DFT results

When tetragonal Hf4NbN5 in I4/m is calculated with r²SCAN, the real part of the dielectric function at 633 nm is -22 and the dielectric loss factor ε″ at 633 nm wavelength is 11.